Calculated properties

[TM] TlCr5Se8 (P-1): maximum site-projected spin moment = 3.026 μ_B